GGA-PBEsol gives the (100) surface of CsTl4I5 (Immm) (9.9 Å film) an electron affinity (EA) of 2.49 eV.
r²SCAN predicts that the (100) surface of Na2CdSnS4 (I-4) (16.1 Å film) has an electron affinity (EA) of 3.96 eV.
N12-SX gives an antimony-on-phosphorus substitution (Sb_P) in a sheet of AgP₂VS₆ (1 of 4 replaced) (remark: not the ground state; doubtful) an electron affinity (EA) of 4.78 eV.
r²SCAN+D3(BJ) gives a two-dimensional crystal of hafnium disulphide (R3̄m, no. 166) (1-layer) an electron affinity (EA) of 5.05 eV.